We ran r²SCAN+rVV10 on polar orthorhombic (Pca21) ZrO<sub>2</sub> with Y on 6.25% of the cation sites and F on 3.12% of the anion sites (zero pressure, single Zr<sub>30</sub>Y<sub>2</sub>O<sub>62</sub>F<sub>2</sub> SQS realization, uniform (no nucleation or domain walls) switching through the tetragonal phase) (remark: not checked against measurements) and found that its switching barrier is 43.2 meV per formula unit, its energy of the reversed state relative to the start, with the dopants left in place is 11.0 meV per formula unit and its spontaneous polarization (half the charge switched along c) is 49.7 μC/cm². We ran LDA on polar orthorhombic (Pca21) HfO2 with Mg on 3.12% of the cation sites and compensating vacancies on 1.56% of the O sites ((001) film at +1% biaxial strain, one quasi-random Hf31MgO63 cell, uniform polarization reversal with the polar and spacer layers swapping roles) (remark: not checked against measurements) and found that its switching barrier is 45.1 meV per formula unit, its energy of the reversed state relative to the start, with the dopants left in place is 16.8 meV per formula unit and its spontaneous polarization (half the charge switched along c) is 51.1 μC/cm².